Calculated properties

crystal & symmetry & system & functional & remark & result \\
\hline
wurtzite GaN & - & (0001) film at -1% biaxial strain & PBEsol & not checked against measurements & √(C_33^D/ρ) 8.10 km s⁻¹ \\
aluminium & Fm-3m & defect pair of titanium and off-center fluorine, each replacing one aluminum atom,, periodic simulation cell of 108 sites & r2SCAN & this method missed its lab check on indium's pairs in Cu and Ag; may include binding to the vacancy beside F; the interaction reaches far, so further shells and periodic images may matter; may not be converged with the k-mesh & binding energy E_b in the most energetically favorable arrangement identified (positive values indicate attraction) 0.100 eV \\
IGZO & R3m & point defect Pb_Zn & HSE06 & a charge may not be stable & emission FWHM at 300 K for hole capture in charge state +1 0.65 eV \\
gas-phase reaction RuH2(PF3)4 → Ru(PF3)4 + H2 & - & - & ωB97M-V//PBE0-D3(BJ) & not checked against measurements & molar reaction enthalpy at 298 K 164.4 kJ/mol \\